Calculated properties

* monoclinic Te3As4 (C2/m, No. 12), neutral V(As) (site 3 of 4), 42-atom simulation cell, As-rich chemical potentials: vdW-DF2 (remark: doubtful: it includes the strain energy of another functional's geometry) formation enthalpy 0.81 eV
* AgGaSTe (Cc), (010) surface, 8.4 Å film: HSE06 hybrid DFT ionisation energy 5.94 eV
* monoclinic V2MnPd6 (C2/m, No. 12): SevenNet-l3i5 (machine-learned potential) formation energy -0.21 eV per atom
* Ti2Fe (I4/mmm), (110) surface, 10.4 Å film: DFT-LDA work function φ 4.20 eV
* tetragonal MgLa2Pt3Sn4 (P-4m2, No. 115), neutral Mg(Sn) (site 3 of 3), 30-atom supercell, referenced to the pure elements: DFT (PBEsol) formation enthalpy 1.26 eV
* InGa5Al2N8 (P-4m2), C substituting for N (next to 1 Al and 3 Ga), 1 in 16: r2SCAN meta-GGA ΔE_sub 3.90 eV
* monoclinic HfTaS2Se2 (C2/m, No. 12), two-dimensional structure, layer count 1: r2SCAN+D3(BJ) cleavage energy Ecl 0.40 J/m2
* BaMoF6 (R-3), Cr substituting for Mo, 1 in 4: DFT (PBEsol) ΔE_sub -0.77 eV